{"compound": "Mg1 Nb2 O9 Sr3", "space_group": "P3̄m1, #164", "method": "DFT (r2SCAN)", "computed band gap [eV]": 3.28}
{"compound": "Cd1 Hg2 Te4 Zn1", "space_group": "P4̄2m, #111", "system": "[001] axis strained uniaxially by +1%", "method": "CHGNet 0.3.0 (machine-learned potential)", "energy relative to the unstrained cell [meV/atom]": 0.028, "uniaxial stress, positive in tension [GPa]": 0.038}
{"compound": "O4 Si1 Sn1", "space_group": "P2₁, #4", "system": "under 5 GPa", "method": "DFT-PBE", "remark": "doubtful: it relaxed to a cell whose proportions differ from the given one's by over 8%", "volume [Å³ per atom]": 12.5}
{"compound": "As1 Ga1 P1 Tl1", "space_group": "Pmm2, #25", "system": "[001] axis strained uniaxially by -1%", "method": "PET-MAD-S 1.6 (machine-learned potential)", "volume [Å³ per atom]": 25.1}